[PET-MAD-S 1.6 (machine-learned potential)] NaSr3Pd (space group I4mm): elastic modulus C44 = 4.59 GPa, Poisson's ratio ν_H in the Hill approximation = 0.285, aggregate compressional wave velocity V_P = 2.758 km/s, v_t (polycrystal) = 1.512 km/s, Debye temperature derived from elastic moduli = 143.3 K
[SevenNet-l3i5 (machine-learned potential)] YCuF6 (space group R-3): elastic modulus C44 = 29.79 GPa, Poisson's ratio ν_H in the Hill approximation = -0.040, aggregate compressional wave velocity V_P = 3.227 km/s, v_t (polycrystal) = 2.325 km/s, Debye temperature derived from elastic moduli = 300.2 K
[PET-OMat-S (machine-learned potential)] Sr2BiI (space group P4/mmm), fixed Ca2BiI cell: elastic modulus C44 = 9.24 GPa, Poisson's ratio ν_H in the Hill approximation = 0.320
[PBEsol] Cd5S4Se (space group I4/m): elastic modulus C44 = 32.80 GPa, Poisson's ratio ν_H in the Hill approximation = 0.301, aggregate compressional wave velocity V_P = 4.554 km/s, v_t (polycrystal) = 2.430 km/s, Debye temperature derived from elastic moduli = 296.2 K
[r2SCAN] SrAuBi (space group P63/mmc): elastic modulus C44 = 18.99 GPa, Poisson's ratio ν_H in the Hill approximation = 0.279, aggregate compressional wave velocity V_P = 2.967 km/s, v_t (polycrystal) = 1.643 km/s, Debye temperature derived from elastic moduli = 175.3 K
[PET-OMat-S (machine-learned potential)] Ti5Pt4NiGe5 (space group R3m): elastic modulus C44 = 54.34 GPa, Poisson's ratio ν_H in the Hill approximation = 0.325, aggregate compressional wave velocity V_P = 5.014 km/s, v_t (polycrystal) = 2.555 km/s, Debye temperature derived from elastic moduli = 329.0 K
[PBEsol] V4C2InSn (space group P-6m2): elastic modulus C44 = 109.7 GPa, Poisson's ratio ν_H in the Hill approximation = 0.251, aggregate compressional wave velocity V_P = 6.450 km/s, v_t (polycrystal) = 3.719 km/s, Debye temperature derived from elastic moduli = 522.6 K
[MACE-MPA-0 (machine-learned potential)] Ca2RuAgO6 (space group R3): elastic modulus C44 = 21.69 GPa, Poisson's ratio ν_H in the Hill approximation = 0.300, aggregate compressional wave velocity V_P = 4.287 km/s, v_t (polycrystal) = 2.292 km/s, Debye temperature derived from elastic moduli = 312.4 K
[MACE-MPA-0 (machine-learned potential)] Ca6MoW3O18 (space group R3): elastic modulus C44 = 25.02 GPa, Poisson's ratio ν_H in the Hill approximation = 0.329, aggregate compressional wave velocity V_P = 4.836 km/s, v_t (polycrystal) = 2.441 km/s, Debye temperature derived from elastic moduli = 332.7 K
[SevenNet-0 (machine-learned potential)] Fe7Ni9 (space group I4/mmm) (remark: not the ground state; doubtful: it relaxed to a cell whose proportions differ from the given one's by over 8%): elastic modulus C44 = 71.84 GPa, Poisson's ratio ν_H in the Hill approximation = 0.344
[PET-MAD-S 1.6+D3(BJ) (machine-learned potential)] Hf4SnS3Se7 (space group P3m1): elastic modulus C44 = 8.52 GPa, Poisson's ratio ν_H in the Hill approximation = 0.249
[PBEsol] PtZr3S6Se2 (space group R-3m): elastic modulus C44 = 18.23 GPa, Poisson's ratio ν_H in the Hill approximation = 0.265, aggregate compressional wave velocity V_P = 3.743 km/s, v_t (polycrystal) = 2.116 km/s, Debye temperature derived from elastic moduli = 249.2 K